DFT results

We ran rev-vdW-DF2 on SiF3CH3 adsorbed on Si-terminated MnP-type RhSi(011) (axes b < a < c) (remark: this method missed its lab check on binding energies) and found that its harmonic free energy of adsorption at 10 Pa (200 °C) is 0.81 eV, its harmonic free energy of adsorption at 10 Pa (300 °C) is 1.03 eV and its harmonic free energy of adsorption at 10 Pa (400 °C) is 1.25 eV.
We ran rev-vdW-DF2 on Ti(CH₃CH(CH₃)O)4(ads) on Al₃Ti(110) (Al termination) (remark: this method missed its lab check on binding energies) and found that its harmonic free energy of adsorption at 10 Pa (200 °C) is -1.29 eV, its harmonic free energy of adsorption at 10 Pa (300 °C) is -0.90 eV and its harmonic free energy of adsorption at 10 Pa (400 °C) is -0.51 eV.
We ran optB88-vdW//rev-vdW-DF2 on SiH₄ on a ScSi(010) surface terminated by both Sc and Si atoms (indexed with c < a < b) (remark: the same calculation in rev-vdW-DF2 missed its lab check on binding energies) and found that its harmonic free energy of adsorption at 10 Pa (200 °C) is -0.04 eV, its harmonic free energy of adsorption at 10 Pa (300 °C) is 0.19 eV and its harmonic free energy of adsorption at 10 Pa (400 °C) is 0.41 eV.
We ran optB88-vdW//rev-vdW-DF2 on SiH₂Cl₂ adsorbed on the (10-12) facet of TaSi₂ with Si as the terminating layer (remark: the same calculation in rev-vdW-DF2 missed its lab check on binding energies; some starts fell apart, so it may be short-lived) and found that its harmonic free energy of adsorption at 10 Pa (200 °C) is 0.52 eV, its harmonic free energy of adsorption at 10 Pa (300 °C) is 0.78 eV and its harmonic free energy of adsorption at 10 Pa (400 °C) is 1.03 eV.
When chd adsorbed on Mo(321) (chd: 1,3-cyclohexadiene) is calculated with rev-vdW-DF2 (remark: this method missed its lab check on binding energies), the harmonic free energy of adsorption at 10 Pa (200 °C) is -1.66 eV, the harmonic free energy of adsorption at 10 Pa (300 °C) is -1.39 eV and the harmonic free energy of adsorption at 10 Pa (400 °C) is -1.12 eV.
We ran rev-vdW-DF2 on Si2Cl6 adsorbed on Si-terminated PtSi(011) (axes b < a < c) (remark: this method missed its lab check on binding energies) and found that its harmonic free energy of adsorption at 10 Pa (200 °C) is 0.79 eV, its harmonic free energy of adsorption at 10 Pa (300 °C) is 1.05 eV and its harmonic free energy of adsorption at 10 Pa (400 °C) is 1.30 eV.
We ran optB88-vdW//rev-vdW-DF2 on (CH3)2NNH2 adsorbed on Mo/N-terminated β-Mo2N(001) (remark: the same calculation in rev-vdW-DF2 missed its lab check on binding energies) and found that its harmonic free energy of adsorption at 10 Pa (200 °C) is -0.49 eV, its harmonic free energy of adsorption at 10 Pa (300 °C) is -0.22 eV and its harmonic free energy of adsorption at 10 Pa (400 °C) is 0.06 eV.
When SiBr₂Cl₂ on Si-terminated TiSi(210) (b < c < a setting) is calculated with rev-vdW-DF2 (remark: this method missed its lab check on binding energies), the harmonic free energy of adsorption at 10 Pa (200 °C) is 0.58 eV, the harmonic free energy of adsorption at 10 Pa (300 °C) is 0.83 eV and the harmonic free energy of adsorption at 10 Pa (400 °C) is 1.09 eV.